DFT-HSE06 run on Pb2Bi2Se5 [P-3m1] finished: calculated lowest direct bandgap = 0.92 eV
DFT-HSE06 run on KSnCl3 [R-3] finished: calculated lowest direct bandgap = 4.45 eV